First-principles data

When a surface Si atom (bonded to F and Si, and to F and Cl of the adsorbate; 0.7 Å below the adsorbate-free surface's top heavy atom) beside reacted ClF3 (split into Cl (on Si) and 3 × F (on Si)) on fluorine-passivated Si(100)-2×1 surface with a single F on every dimer atom (surface concentration Γ = 0.85 nm⁻²) is calculated with PBEsol ΔSCF on r2SCAN+rVV10 geometries (remark: other products may be lower), the core-level Si 2p3/2 binding energy (from the vacuum level of the adsorbate-free surface, calibrated to one measured line) is 108.37 eV and the core-level Si 2p3/2 binding-energy shift (relative to the substrate's own line) is 2.74 eV.